Simulation summary

r2SCAN run on a Si dangling bond (backed by three Si) with added CH3 near the interface of SiO2 on Si0.75Ge0.25(001) strained to Si, 0.8 Å into the Si0.75Ge0.25 from interface 2 (remark: one site in one model; the site was built around H, so may be tight; a lower structure may be missing; its depth differs with its charge; not checked against measurements) finished: binding energy (positive if bound) relative to a free CH3 radical (charge 0 before and after) = 2.35 eV, binding energy (positive if bound) relative to a free CH3 radical (Fermi level at the VBM of Si0.75Ge0.25) = 2.35 eV, binding energy (positive if bound) relative to a free CH3 radical (Fermi level at mid-gap of Si0.75Ge0.25) = 2.35 eV, binding energy (positive if bound) relative to a free CH3 radical (Fermi level at the CBM of Si0.75Ge0.25) = 2.21 eV